Calculated properties

Within ωB97X-D3(BJ), the gas-phase protolysis Sc(Me-amd)Cp2 + HI → Sc(Me-amd)CpI + CpH (Me-amd: N,N'-dimethylacetamidinate) is found to have a Sc-I distance (new bond in the first product) of 2.70 Å, a Sc-I Mayer bond order (new bond in the first product) of 0.96, a Hirshfeld charge on the Sc in the first product of 0.43 e, a H-C distance (new bond in the second product) of 1.11 Å and a H-C Mayer bond order (new bond in the second product) of 0.92.
A surface Mo atom (bonded to O and 10 Mo, and to N of the adsorbate; 0.9 Å below the adsorbate-free surface's top heavy atom) beside the adsorbed product of the step SiH3(NiPr2) → SiH3* + NiPr2* on p(2×1)-O/Mo(110) (0.5 ML, threefold hollow) (0.89 nm⁻² coverage) was studied in r2SCAN ΔSCF on r2SCAN+rVV10 geometries (remark: its lab check passed, but had no case like this; the product may have lower forms), where its core-level Mo 3d5/2 binding energy (from the Fermi level, calibrated to one measured line) equals 228.24 eV, its core-level Mo 3d5/2 binding-energy shift (relative to the substrate's own line) equals 0.34 eV, its initial-state part of the Mo 3d5/2 shift (relative to the substrate's own line) equals 0.45 eV and its final-state (screening) part of the Mo 3d5/2 shift (relative to the substrate's own line) equals -0.11 eV.
Within LDA on r2SCAN+rVV10 geometries, an unsupported (011) nanosheet comprising 12 cationic layers of orthorhombic Pca21-HfO$_2$ (polar c axis, 37 Å² surface cell with 3 H$_2$O adsorbed per face and 1 H⁺ moved from the P+ face to the P− face) (remark: not checked against measurements; the bare film is only metastable) is found to have an energy change from the bare film (per cell, taking up H2O, negative if favorable) of -12.325 eV.
The band of the Si-O stretch of OH bonded to Hf and Si (2 modes per cell) at the reacting site after the step O-H* + HfCl4 → O-HfCl3* + HCl on OH-terminated Si(111) (one OH per surface Si atom) (1.2 nm² surface cell) was studied in r2SCAN+rVV10 (remark: not checked against measurements; an idealized termination; the product may have lower forms), where its infrared intensity (per cell, field normal to the surface) equals 26 km/mol.
Within r2SCAN molecular dynamics, one impact of a neutral 5 eV H atom on rearranged form of amorphous Si3N4 with F and NH (incident along the normal, aimed at a point 0.1 Å from the highest Si atom, on a line that passes 0.69 Å from F 0.6 Å above the top and 0.10 Å from Si 0.8 Å below the top, slab at 0 K, depths below the host's highest atom, negative above it) (remark: one trajectory, not a mean; a learned potential made the glass) is found to have a depth of the projectile (at 0.3 fs) of -3.41 Å, a depth of the projectile (at 2.3 fs) of -2.78 Å, a depth of the projectile (at 4.4 fs) of -2.15 Å, a depth of the projectile (at 6.6 fs) of -1.53 Å, a depth of the projectile (at 9.5 fs) of -0.98 Å and a depth of the projectile (at 12.3 fs) of -0.70 Å.
A Si atom (bonded to 3 O and C) of intact adsorbed SiMe(OMe)3 on bare Cu(111) slab (1.14 nm⁻² coverage) was studied in PBEsol ΔSCF on r2SCAN+rVV10 geometries (remark: not checked against measurements; the hole is probably overscreened in this small cell), where its core-level Si 2p3/2 binding-energy shift (relative to Si bonded to 3 O and C in gaseous SiMe(OMe)3, after adding the adsorbate-free surface's work function) equals 0.18 eV.
Within r2SCAN+rVV10, diamond(100)-(2×1), with one H on each dimer atom, after adsorbing 7.9 O per nm² (1.01 nm² supercell) is found to have a number of broken back bonds in the cell of 0.
Within r²SCAN, a C–Sc defect pair ($\mathrm{C_{O}}$–$\mathrm{Sc_{Hf}}$) in ordered Hf$_{0.5}$Zr$_{0.5}$O$_2$ (Pc) (polar orthorhombic phase, Hf and Zr in alternate (001) planes, charge +1, at a 3-fold site of O, C1 symmetry, local vibrational mode: the only one, mainly a stretch of O-C) (remark: the structure may be metastable in r2SCAN; the ground state's spin is unsure) is found to have a share of the mode's kinetic energy (on the defect's C) of 0.60, a share of the mode's kinetic energy (on an O 1.43 Å from the defect's C) of 0.35 and a share of the mode's kinetic energy (on an O 1.56 Å from the defect's C) of 0.03.
Within DD-PBE0 on HSE06 geometries, Hg at the Al position ($\mathrm{Hg_{Al}}$) in alpha-Al$_2$O$_3$ (R$\bar{3}$c) (charge +2, spin 1/2, about C1 symmetry, nucleus: O with 3 Al at 1.92 to 2.10 Å and 1 Hg at 2.05 Å, 2.69 Å from the atom with the most spin) is found to have an isotropic ¹⁷O hyperfine coupling a of -7.65 MHz, an axial ¹⁷O hyperfine coupling b (A∥ = a + 2b) of -9.07 MHz, a quadrupole coupling eQVzz/h of ¹⁷O of -9.62 MHz and a net spin on the atom (in its Voronoi cell) of 0.045 electrons.
Within HSE, an O vacancy with added H near the interface of monoclinic HfO2(001) on amorphous SiO2 (0.2 Å into the monoclinic HfO2 from interface 1) (remark: one site in one model; the defect moves or rebonds away from this site; its depth differs with its charge) is found to have a net spin moment (charge state 0) of 1 μB, a length of the H atom's shortest bond, to Si (charge state 0) of 1.474 Å, an intrinsic atomic orbital (IAO) charge of the H atom (charge state 0) of -0.18 e and a largest Hirshfeld spin of one atom, on Hf (charge state 0) of 0.42 μB.
Within RPBE on rescaled r2SCAN geometries, a free-standing 1.17 nm thick (001) film of TaAs (I4$_1$md) (8 atomic layers thick, inequivalent surfaces, Ta-terminated top covered by an ordered hydrogen overlayer at 8.4 atoms nm⁻²) (remark: this method missed its lab check on elements' work functions) is found to have a work function (mean of the top and bottom faces) of 5.01 eV.
Within r²SCAN, a Ga atom (bonded to 4 O at 1.84 to 1.87 Å) in amorphous In-Ga-Zn-O (In:Ga:Zn = 3:2:1) (pristine, quenched model 8) (remark: such values missed their lab check; a learned potential made the glass) is found to have a quadrupole coupling C_Q of ⁷¹Ga of 8.9 MHz and a field-gradient asymmetry η of 0.59.